Crystal & Case & Functional & Remark & Result \\
\hline
amorphous HfO2 with 6.7 OH per nm² & tris(methylcyclopentadienyl)yttrium adsorbed on a full inhibitor layer of butanethiol (bound by BuSH + OH* → C4H9S* + H2O; 3.3 per nm²), less one molecule per cell,, 1.19 nm² cell & transition-state theory on rev-vdW-DF2//r2SCAN+rVV10 & not checked against measurements; one patch of a glass that a learned potential made; with estimated vibrations & Arrhenius activation energy of molecular desorption at 250 °C 1.20 eV; base-10 logarithm of the rate constant for desorption of the intact molecule in s⁻¹ at 150 °C 5.5; base-10 logarithm of the rate constant for desorption of the intact molecule in s⁻¹ at 250 °C 8.2; base-10 logarithm of the rate constant for desorption of the intact molecule in s⁻¹ at 350 °C 10.1 \\
clean (111) surface of copper & AlCl3 adsorbed on a full inhibitor layer of aniline (bound by aniline → C6H6N* + ½ H2; 5.4 per nm²), less one molecule per cell,, cell footprint 1.48 nm² & transition-state theory on optB88-vdW//r2SCAN+rVV10 & not checked against measurements; it binds more strongly between the inhibitors; rates may be too high at low temperature; with estimated vibrations & Arrhenius activation energy of molecular desorption at 250 °C 0.97 eV; base-10 logarithm of the rate constant for desorption of the intact molecule in s⁻¹ at 150 °C 4.9; base-10 logarithm of the rate constant for desorption of the intact molecule in s⁻¹ at 250 °C 7.1; base-10 logarithm of the rate constant for desorption of the intact molecule in s⁻¹ at 350 °C 8.6 \\
clean TiN(100) & bis(ethylcyclopentadienyl)ruthenium adsorbed on a full inhibitor layer of benzaldehyde (bound by benzaldehyde → benzaldehyde*; 2.2 per nm²), cell footprint 1.78 nm² & transition-state theory on optB88-vdW//r2SCAN+rVV10 & not checked against measurements; with estimated vibrations & Arrhenius activation energy of molecular desorption at 250 °C 0.95 eV; base-10 logarithm of the rate constant for desorption of the intact molecule in s⁻¹ at 150 °C 6.9; base-10 logarithm of the rate constant for desorption of the intact molecule in s⁻¹ at 250 °C 9.1; base-10 logarithm of the rate constant for desorption of the intact molecule in s⁻¹ at 350 °C 10.6 \\
AlN(0001), with NH2 on three in four of the top Al atoms and NH3 on the rest, carrying the product of N-H* + MoO2(acac)2 → N-MoO(OH)(acac)2* & H2 adsorbed, cell footprint 1.00 nm² & transition-state theory on optB88-vdW//r2SCAN+rVV10 & not checked against measurements; the polar slab has an unscreened field; the precursor's own reaction is doubtful; the reference surface relaxed to a lower form & Arrhenius activation energy of molecular desorption at 250 °C 0.08 eV; base-10 logarithm of the rate constant for desorption of the intact molecule in s⁻¹ at 150 °C 12.3; base-10 logarithm of the rate constant for desorption of the intact molecule in s⁻¹ at 250 °C 12.5; base-10 logarithm of the rate constant for desorption of the intact molecule in s⁻¹ at 350 °C 12.7; base-10 logarithm of the rate constant for desorption of the intact molecule in s⁻¹ at 450 °C 12.7 \\
bare W(110) & bis(acetylacetonato)dioxomolybdenum adsorbed on a full inhibitor layer of acetylacetone (enol) (bound by Hacac → C5H7O2* + ½ H2; 2.7 per nm²), less one molecule per cell,, 1.48 nm² cell & transition-state theory on r2SCAN+rVV10 & not checked against measurements; with estimated vibrations & Arrhenius activation energy of molecular desorption at 250 °C 4.98 eV; log10 of the desorption prefactor of the molecularly adsorbed species in s⁻¹ at 250 °C 22.9; base-10 logarithm of the rate constant for desorption of the intact molecule in s⁻¹ at 150 °C -36.4; base-10 logarithm of the rate constant for desorption of the intact molecule in s⁻¹ at 250 °C -25.0; base-10 logarithm of the rate constant for desorption of the intact molecule in s⁻¹ at 350 °C -17.4 \\
amorphous SiO2 slab terminated by 4.1 F per nm² & (1-ethyl-1,4-cyclohexadiene)(ethylbenzene)ruthenium adsorbed, cell footprint 1.45 nm² & transition-state theory on HSE06-D3(BJ)//r2SCAN+rVV10 & not checked against measurements; crowded by its periodic images; one patch of a glass that a learned potential made; the slab has a lower form & Arrhenius activation energy of molecular desorption at 250 °C 0.85 eV; base-10 logarithm of the rate constant for desorption of the intact molecule in s⁻¹ at 150 °C 8.0; base-10 logarithm of the rate constant for desorption of the intact molecule in s⁻¹ at 250 °C 10.0; base-10 logarithm of the rate constant for desorption of the intact molecule in s⁻¹ at 350 °C 11.3; base-10 logarithm of the rate constant for desorption of the intact molecule in s⁻¹ at 450 °C 12.2 \\
clean (0001) surface of ruthenium & tetrakis(dimethylamido)hafnium adsorbed on a full inhibitor layer of (dimethylamino)dimethyl(octyl)silane (bound by SiMe2(nOct)(NMe2) → SiC12H28N* + ½ H2; 1.9 per nm²), less one molecule per cell,, cell footprint 1.57 nm² & transition-state theory on rev-vdW-DF2//r2SCAN+rVV10 & not checked against measurements; a better pose may have been missed; the reference layer relaxed to a lower form; with estimated vibrations & Arrhenius activation energy of molecular desorption at 250 °C 0.92 eV; base-10 logarithm of the rate constant for desorption of the intact molecule in s⁻¹ at 150 °C 8.1; base-10 logarithm of the rate constant for desorption of the intact molecule in s⁻¹ at 250 °C 10.2; base-10 logarithm of the rate constant for desorption of the intact molecule in s⁻¹ at 350 °C 11.6 \\
Mo(110)-(2×1)-O (0.5 ML, threefold hollow sites) & tricarbonyl(trimethylenemethane)ruthenium adsorbed, cell footprint 1.12 nm² & transition-state theory on r2SCAN+rVV10 & not checked against measurements; a lower, reacted state exists & Arrhenius activation energy of molecular desorption at 250 °C 0.97 eV; log10 of the desorption prefactor of the molecularly adsorbed species in s⁻¹ at 250 °C 19.0; base-10 logarithm of the rate constant for desorption of the intact molecule in s⁻¹ at 150 °C 7.4; base-10 logarithm of the rate constant for desorption of the intact molecule in s⁻¹ at 250 °C 9.7; base-10 logarithm of the rate constant for desorption of the intact molecule in s⁻¹ at 350 °C 11.1; base-10 logarithm of the rate constant for desorption of the intact molecule in s⁻¹ at 450 °C 12.2 \\
amorphous Al2O3 with 7.2 OH per nm², carrying the product of O-H* + Ru(acac)2(CO)2 → O-Ru(acac)(CO)2* + Hacac & H2 adsorbed, cell footprint 2.22 nm² & transition-state theory on optB88-vdW//r2SCAN+rVV10 & not checked against measurements; one patch of a glass that a learned potential made; the slab has a lower form & Arrhenius activation energy of molecular desorption at 250 °C 0.50 eV; base-10 logarithm of the rate constant for desorption of the intact molecule in s⁻¹ at 150 °C 9.5; base-10 logarithm of the rate constant for desorption of the intact molecule in s⁻¹ at 250 °C 10.6; base-10 logarithm of the rate constant for desorption of the intact molecule in s⁻¹ at 350 °C 11.4; base-10 logarithm of the rate constant for desorption of the intact molecule in s⁻¹ at 450 °C 11.9 \\
amorphous WO3 with 4.1 OH per nm² (a model of tungsten's native oxide), carrying the product of O-H* + Ru(dmbd)(CO)3 → O-Ru(CO)3(dmbd·H)* & H2 adsorbed, cell footprint 1.46 nm² & transition-state theory on r2SCAN+rVV10 & not checked against measurements; one patch of a glass that a learned potential made & Arrhenius activation energy of molecular desorption at 250 °C 0.01 eV; log10 of the desorption prefactor of the molecularly adsorbed species in s⁻¹ at 250 °C 13.1; base-10 logarithm of the rate constant for desorption of the intact molecule in s⁻¹ at 250 °C 13.0; base-10 logarithm of the rate constant for desorption of the intact molecule in s⁻¹ at 350 °C 13.0; base-10 logarithm of the rate constant for desorption of the intact molecule in s⁻¹ at 450 °C 13.0 \\